Calculated properties

Formula & Symmetry & System & Method & Remark & Result \\
\hline
the reaction MoO2Cl2(g) + 5 N2H4(g) → MoN(s) + 7 H2(g) + 9/2 N2(g) + 2 HCl(g) + 2 H2O(g) & - & - & RPBE//rev-vdW-DF2 & this method missed its lab check, putting depositions too far uphill & ΔE$_{elec}$ of reaction -1.71 eV; Δ$_{r}$G at 200 °C, p$_{i}$ = 1 bar for every gas -9.41 eV; Δ$_{r}$G at 300 °C, p$_{i}$ = 1 bar for every gas -10.59 eV; Δ$_{r}$G at 400 °C, p$_{i}$ = 1 bar for every gas -11.80 eV \\
a-InGaZnO (In:Ga:Zn = 1:4:1) & - & Ga atom (neighbours O at 1.77, 1.87 and 1.90 Å; H at 1.74 Å; nearest metal Ga at 3.15 Å; 1.74 Å from the defect) at an O vacancy holding one H (charge +1; as H on metal; the missing O was bonded to 1 In and 2 Ga; nearest metals Ga at 1.8 Å, Ga at 1.9 Å, In at 2.4 Å, Ga at 3.2 Å and Ga at 3.5 Å) & LAK ΔSCF on r2SCAN geometries & not checked against measurements; a learned potential made the glass; without the cell's charged background, about 0.2 eV higher per unit of positive charge & Ga 2p chemical shift in binding energy, referenced to the average of all Ga sites in the defect-free film 0.35 eV \\
clean monoclinic ZrO$_{2}$($\bar{1}$11) slab & - & F atom (bonded to C; one of 3 alike) of intact adsorbed CF3COOH, coverage 0.75 per nm² & PBEsol ΔSCF on r2SCAN+rVV10 geometries & its lab check passed, but had no case like this; at best metastable, as a reacted form is lower; a bond of the surface opens & F 1s binding energy (referenced to the vacuum level of the adsorbate-free surface, calibrated to one measured line) 692.75 eV \\
fluorinated monoclinic HfO2(001), with 7.6 bridging F per nm² & - & surface Hf atom (bonded to 4 O, 2 F and H; 1.1 Å below the adsorbate-free surface's top heavy atom) beside intact adsorbed SiH4, coverage 0.95 per nm² & r2SCAN ΔSCF on r2SCAN+rVV10 geometries & its lab check passed, but had no case like this; one of several forms of this termination; the surface is metastable, as it has a lower form; less sure for a transition metal in a compound & Hf 4f7/2 core-level shift with respect to the substrate line 0.14 eV; initial-state term of ΔE$_{B}$(Hf 4f7/2) relative to the substrate line -0.13 eV; final-state component of the Hf 4f7/2 CLS (referenced to the substrate line) 0.27 eV \\
bare GaSb(110) & - & reaction PH3(g) → PH2* + H* (dissociative adsorption; PH2 goes to the Ga atom and H to the Sb atom) at two bonded surface atoms (bare Ga and bare Sb), 1.58 nm² cell & transition-state theory on RPBE//r2SCAN+rVV10 & r2SCAN+rVV10 missed its lab check on barriers & lg(r/s⁻¹) per free surface site, gas → TS, 1 Torr, 400 °C -5.7; lg(r/s⁻¹) per free surface site, gas → TS, 1 Torr, 550 °C -4.1; lg(r/s⁻¹) per free surface site, gas → TS, 1 Torr, 700 °C -2.9 \\
CoH(PF$_{3}$)$_{4}$* → CoH(PF$_{3}$)$_{3}$* + PF$_{3}$* on Co/Si-terminated CoSi(100) with 15.4 Si/nm² preadsorbed & - & 1.56 nm² cell & rev-vdW-DF2 & this method missed its lab check on clean surfaces' barriers; the layer is metastable; a lower path, on which other bonds change too, may exist & forward activation barrier from the adsorbed reactant 1.49 eV; E$_{TS}$ − E(separately adsorbed products) 2.09 eV; transition-state energy relative to the gas-phase reactant 0.82 eV \\
Mg_W substitutional defect in amorphous W$_{36}$Si$_{14}$N$_{50}$ & - & mean over sites & RPBE on r2SCAN geometries & not checked against measurements; a learned potential made the glass; only 1 site gave a value; sites were chosen for an easy hop of the host's atom & energy gained on bringing a W vacancy from far away to a neighbouring site 0.65 eV; vacancy-mechanism activation energy referenced to W self-diffusion, ΔE$_{m}$ − E$_{b}$ with E$_{b}$ positive for attraction -0.76 eV \\
first transition state in the aqueous cleavage of the Ge-O bond of Ge(OH)3-OSiH3 (a cluster model of SiGe's oxide) by HF2⁻ & - & no further explicit waters, etchant at 1 mol/L, associative path; at this point: Ge-F forms & B3LYP-D4/C-PCM & - & internuclear distance of the scissile Ge–O bond to the leaving group 1.786 angstrom; imaginary frequency (absolute value) 103 cm-1; incipient Ge–F bond length 2.420 angstrom; ∠(incoming group···central atom–leaving group) 175 deg \\
an O vacancy near the interface of Al2O3 on 4H-SiC(0001) & - & 0.8 Å into the amorphous Al2O3 from interface 1, the Si face, (0001), of 4H-SiC against Al2O3 & r2SCAN meta-GGA & one site in one model; one charge is only metastable; the glass itself may hold the carrier; includes a wider rearrangement of the stack; the same calculation in HSE06 missed its lab check & thermodynamic transition level ε(0/-2) relative to the 4H-SiC valence band maximum 3.16 eV \\
wurtzite gallium(III) nitride & P6$_{3}$mc & Ga vacancy neighboring Ga-site Mn, charge -3, spin 2, about Cs symmetry, nucleus: Ga with 4 N at 1.92 to 1.96 Å, 3.24 Å from the atom with the most spin, mean of 2 alike & DD-PBE0 on HSE06 geometries & may be spin-contaminated; the isotropic part lacks core polarization & ⁶⁹Ga isotropic hyperfine coupling 11.3 MHz; anisotropic part (A∥ − a$_{iso}$)/2 of the ⁶⁹Ga hyperfine interaction 0.64 MHz \\
Ge(110):F (1 F per top Ge) & - & etch step (*Ge)(*GeF)GeF2 + H2O(g) → (*Ge)GeF2(OH) + *GeHF (H2O breaking the Ge-Ge chain bond; once the site has reacted with 1 F2), 1.36 nm² cell & transition-state theory on rev-vdW-DF2//r2SCAN+rVV10 & r2SCAN+rVV10 missed its lab check on barriers & common logarithm of the rate in s⁻¹ per empty site for crossing the barrier from the gas at 1 Torr and 25 °C -2.5; common logarithm of the rate in s⁻¹ per empty site for crossing the barrier from the gas at 1 Torr and 250 °C -0.9; common logarithm of the rate in s⁻¹ per empty site for crossing the barrier from the gas at 1 Torr and 600 °C 0.1; log10 of the rate constant in s⁻¹ for reaction from the adsorbed state at 25 °C -1.8; log10 of the rate constant in s⁻¹ for reaction from the adsorbed state at 250 °C 4.1; log10 of the rate constant in s⁻¹ for reaction from the adsorbed state at 600 °C 7.3 \\
(101) surface of α-cristobalite SiO$_{2}$ with 4.9 Q³ silanols/nm² & - & band of the Si-O stretch of OH bonded to Si (mixed with the bend of OH bonded to Si; motion of the slab's own bonds; the lower in wavenumber of 2 such; one mode per cell) at the reacting site after the step O-HfCl3* + iPrOH → O-HfCl2(OiPr)* + HCl (earlier: HfCl4 binds at O-H and loses Cl as HCl), 1.6 nm² cell & rev-vdW-DF2 & the product may have lower forms & mean bond length ⟨r⟩ of the stretching bonds 1.636 angstrom \\